Calculated properties

Q: What does DFT (PBEsol) give for a (001) film of CmAs (about 12 Å thick, with Sn for the outermost Cm)?
A: The net magnetization is 1.7 μB per atom.

Task: estimate the WC result for a Sb substitutional on As in ordered AlP₀.₇₅As₀.₂₅ in P3m1 (1 of 4 replaced).
Answer: theoretical largest spacing between adjacent energy levels near the Fermi level 1.126 eV and theoretical HOMO-LUMO energy gap ΔEHL 1.126 eV

Task: estimate the rVV10 result for a Hf substitutional on Ta in NiTa₃ in Pm3̄n (1 of 24 replaced) (remark: doubtful: it includes the strain energy of another functional's geometry).
Answer: energy of substitution -0.1 eV

Q: What does DFT-LDA give for a freestanding sheet of Sn₃VS₃Se₅ in Pm (number of layers: 1) (remark: doubtful: it includes the strain energy of another functional's geometry)?
A: The E_form is -0.4 eV per atom.

Task: estimate the DFT (PBEsol) result for a Re substitutional on Cd in sphalerite-type CdTe (1 of 16 replaced).
Answer: lattice parameter a 6.470 Å, mean distance between the dopant and its 4 nearest neighbours 2.569 Å and ΔV/V (per-atom volumes) -0.868 %

Task: estimate the hybrid DFT (HSE06) result for a Sb substitutional on Te (4-fold site) in Tl₂Te₃ in C2/m (1 of 18 replaced).
Answer: theoretical HOMO-LUMO energy gap ΔEHL 0.000 eV

Task: estimate the hybrid DFT (HSE06) result for a slab cut parallel to the (112̄0) plane of CrMgRbBr₆ (ca. 10 Å thick).
Answer: net magnetization 0.3 μB per atom

Task: estimate the DFT (r2SCAN) result for the (112̄0) facet of rhombohedral BiBaO₃ (12.4 Å thin film).
Answer: theoretical energy band gap 0.9 eV